Simulation summary

Compound; Symmetry; Case; Method; Remark; Result
HCHO(ads) → HCO(ads) + H(ads) on Al-terminated Al3Ta(110); -; -; rev-vdW-DF2; not checked against measurements; reaction energy (each species adsorbed separately) 0.86 eV
ordered Hf0.5Zr0.5O2; P2_1, #4; As at the Zr position (AsZr), alloy with ordered site occupancies; DD-RSH-CAM; -; "distance from the As atom to its nearest neighbour, O (charge +1) 1.78 Å; displacement of the As atom from the lattice site (charge +1) 0.27 Å; distance from the As atom to its nearest neighbour, O (charge -1) 1.80 Å; displacement of the As atom from the lattice site (charge -1) 0.44 Å"